First-principles data

With r2SCAN meta-GGA, we obtain for KNaSnF6 (space group P312, No. 149) a fluorine 2p occupation number per atom of 5.7 and a barycentre of the filled part of the F 2p band referenced to the valence band edge Ev of -0.85 eV.
Calculations on SrSe3 (space group P21, No. 4) with r2SCAN+rVV10 yield a selenium 4p occupation number per atom of 4.5 and a barycentre of the filled part of the Se 4p band referenced to the valence band edge Ev of -2.19 eV.
With r2SCAN+rVV10, we obtain for C11H17NO9Zn (space group P1, No. 1) a carbon 2p occupation number per atom of 2.6, a barycentre of the filled part of the C 2p band referenced to the valence band edge Ev of -4.61 eV, an oxygen 2p occupation number per atom of 4.9 and a barycentre of the filled part of the O 2p band referenced to the valence band edge Ev of -3.48 eV.
With r2SCAN+U+rVV10, we obtain for sanguite (KCuCl3) a potassium 3p occupation number per atom of 6.0, a barycentre of the filled part of the K 3p band referenced to the valence band edge Ev of -11.83 eV, a copper 3d occupation number per atom of 9.3, a barycentre of the filled part of the Cu 3d band referenced to the valence band edge Ev of -3.36 eV, a chlorine 3p occupation number per atom of 5.6 and a barycentre of the filled part of the Cl 3p band referenced to the valence band edge Ev of -1.88 eV.
Calculations on MnRhPdPt (space group Pmmm) with r2SCAN meta-GGA yield a platinum 5d occupation number per atom of 9.0 and an EF-referenced center of mass of the occupied Pt 5d partial DOS of -3.45 eV.
Calculations on Sc8MgIr2 (space group C2/m) with r2SCAN meta-GGA yield a scandium 3d occupation number per atom of 1.9, an EF-referenced center of mass of the occupied Sc 3d partial DOS of -1.44 eV, an iridium 5d occupation number per atom of 8.1 and an EF-referenced center of mass of the occupied Ir 5d partial DOS of -2.93 eV.
With r2SCAN+rVV10, we obtain for C18H30O24Zn3 (space group C2, No. 5) a zinc 3d occupation number per atom of 10, a barycentre of the filled part of the Zn 3d band referenced to the valence band edge Ev of -3.67 eV, a hydrogen 1s occupation number per atom of 0.4, a barycentre of the filled part of the H 1s band referenced to the valence band edge Ev of -6.70 eV, a carbon 2p occupation number per atom of 2.5 and a barycentre of the filled part of the C 2p band referenced to the valence band edge Ev of -4.61 eV.
Calculations on Ba2Pt4Zn3Ge (space group P-4m2) with r2SCAN meta-GGA yield a germanium 4s occupation number per atom of 1.7, an EF-referenced center of mass of the occupied Ge 4s partial DOS of -8.64 eV, a germanium 4p occupation number per atom of 3.1 and an EF-referenced center of mass of the occupied Ge 4p partial DOS of -3.47 eV.
Calculations on MgZrRh2 (space group Fm-3m, No. 225) with r2SCAN meta-GGA yield a zirconium 4d occupation number per atom of 3.0, an EF-referenced center of mass of the occupied Zr 4d partial DOS of -3.10 eV, a rhodium 4d occupation number per atom of 8.5 and an EF-referenced center of mass of the occupied Rh 4d partial DOS of -2.96 eV.
With r2SCAN+rVV10, we obtain for Rb8I4Br3Cl (space group R-3m) a rubidium 4p occupation number per atom of 6.0, a barycentre of the filled part of the Rb 4p band referenced to the valence band edge Ev of -9.38 eV, an iodine 5p occupation number per atom of 5.7, a barycentre of the filled part of the I 5p band referenced to the valence band edge Ev of -0.43 eV, a bromine 4p occupation number per atom of 5.8 and a barycentre of the filled part of the Br 4p band referenced to the valence band edge Ev of -1.09 eV.
Calculations on LaRh2GaGe (space group I4mm, No. 107) with r2SCAN meta-GGA yield a lanthanum 5d occupation number per atom of 2.0, an EF-referenced center of mass of the occupied La 5d partial DOS of -2.72 eV, a lanthanum 4f occupation number per atom of 0.2, an EF-referenced center of mass of the occupied La 4f partial DOS of -2.02 eV, a rhodium 4d occupation number per atom of 8.3 and an EF-referenced center of mass of the occupied Rh 4d partial DOS of -2.79 eV.
With r2SCAN+rVV10, we obtain for C10H18O10Sr (space group P-1, No. 2) a hydrogen 1s occupation number per atom of 0.6, a barycentre of the filled part of the H 1s band referenced to the valence band edge Ev of -5.03 eV, a carbon 2p occupation number per atom of 2.5, a barycentre of the filled part of the C 2p band referenced to the valence band edge Ev of -4.57 eV, an oxygen 2p occupation number per atom of 4.8 and a barycentre of the filled part of the O 2p band referenced to the valence band edge Ev of -3.28 eV.
With r2SCAN+rVV10, we obtain for Th7Te12 (space group P-6) a thorium 6d occupation number per atom of 2.6, a thorium 5f occupation number per atom of 0.6, an EF-referenced center of mass of the occupied Th 5f partial DOS of -2.51 eV, a tellurium 5s occupation number per atom of 1.7, an EF-referenced center of mass of the occupied Te 5s partial DOS of -12.02 eV and a tellurium 5p occupation number per atom of 4.3.
Calculations on Rh4Pd2In2C (space group P4/mmm, No. 123) with r2SCAN meta-GGA yield an indium 5p occupation number per atom of 1.9, an EF-referenced center of mass of the occupied In 5p partial DOS of -3.62 eV, a carbon 2p occupation number per atom of 3.0 and an EF-referenced center of mass of the occupied C 2p partial DOS of -6.10 eV.
Calculations on C8H8Cl2CuN4O8 (space group C2/c, No. 15) with r2SCAN+rVV10 yield a nitrogen 2p occupation number per atom of 3.4, a barycentre of the filled part of the N 2p band referenced to the valence band edge Ev of -5.16 eV, a hydrogen 1s occupation number per atom of 0.6, a barycentre of the filled part of the H 1s band referenced to the valence band edge Ev of -6.19 eV, a chlorine 3p occupation number per atom of 1.4 and a barycentre of the filled part of the Cl 3p band referenced to the valence band edge Ev of -7.80 eV.
With r2SCAN meta-GGA, we obtain for Pd2AlSn (space group P4/mmm, No. 123) a palladium 4d occupation number per atom of 9.4, an EF-referenced center of mass of the occupied Pd 4d partial DOS of -3.73 eV, an aluminum 3p occupation number per atom of 2.1, an EF-referenced center of mass of the occupied Al 3p partial DOS of -4.35 eV, a tin 5s occupation number per atom of 1.4 and an EF-referenced center of mass of the occupied Sn 5s partial DOS of -7.49 eV.
With r2SCAN+U, we obtain for AgCuSbO4 (space group Imma, No. 74) an antimony 5p occupation number per atom of 1.1, a barycentre of the filled part of the Sb 5p band referenced to the valence band edge Ev of -5.84 eV, an oxygen 2p occupation number per atom of 5.1 and a barycentre of the filled part of the O 2p band referenced to the valence band edge Ev of -3.89 eV.
With r2SCAN meta-GGA, we obtain for Ca5Cu2Cd (space group I4/mcm, No. 140) a copper 3d occupation number per atom of 9.9, an EF-referenced center of mass of the occupied Cu 3d partial DOS of -2.99 eV, a cadmium 4d occupation number per atom of 10 and an EF-referenced center of mass of the occupied Cd 4d partial DOS of -8.89 eV.
With r2SCAN+rVV10, we obtain for NpOCl2 (space group Immm, No. 71) a chlorine 3p occupation number per atom of 5.3 and a barycentre of the filled part of the Cl 3p band referenced to the valence band edge Ev of -3.12 eV.
With r2SCAN meta-GGA, we obtain for Pb4ZnTiNb2O12 (space group Pm) a titanium 3d occupation number per atom of 2.0, a barycentre of the filled part of the Ti 3d band referenced to the valence band edge Ev of -4.42 eV, a niobium 4d occupation number per atom of 2.6, a barycentre of the filled part of the Nb 4d band referenced to the valence band edge Ev of -5.14 eV, an oxygen 2p occupation number per atom of 4.9 and a barycentre of the filled part of the O 2p band referenced to the valence band edge Ev of -3.64 eV.
Calculations on YbNi4Au (space group F-43m) with r2SCAN meta-GGA yield an ytterbium 5d occupation number per atom of 2.7, an EF-referenced center of mass of the occupied Yb 5d partial DOS of -3.18 eV, an ytterbium 4f occupation number per atom of 13.4, an EF-referenced center of mass of the occupied Yb 4f partial DOS of -1.17 eV, a nickel 3d occupation number per atom of 8.8 and an EF-referenced center of mass of the occupied Ni 3d partial DOS of -1.67 eV.
With r2SCAN meta-GGA, we obtain for HfNb5Mo4 (space group P4/mmm) a hafnium 5d occupation number per atom of 3.0, an EF-referenced center of mass of the occupied Hf 5d partial DOS of -1.51 eV, a niobium 4d occupation number per atom of 4.2, an EF-referenced center of mass of the occupied Nb 4d partial DOS of -1.99 eV, a molybdenum 4d occupation number per atom of 5.3 and an EF-referenced center of mass of the occupied Mo 4d partial DOS of -1.99 eV.
Calculations on RhPt6In (space group C2/m, No. 12) with r2SCAN meta-GGA yield a rhodium 4d occupation number per atom of 8.2, an EF-referenced center of mass of the occupied Rh 4d partial DOS of -2.64 eV, a platinum 5d occupation number per atom of 9.0, an EF-referenced center of mass of the occupied Pt 5d partial DOS of -3.29 eV, an indium 5s occupation number per atom of 1.1 and an EF-referenced center of mass of the occupied In 5s partial DOS of -7.16 eV.
With r2SCAN meta-GGA, we obtain for Ca2Si5N8 (space group P21, No. 4) a silicon 3p occupation number per atom of 1.1, a barycentre of the filled part of the Si 3p band referenced to the valence band edge Ev of -5.02 eV, a nitrogen 2p occupation number per atom of 4.6 and a barycentre of the filled part of the N 2p band referenced to the valence band edge Ev of -3.32 eV.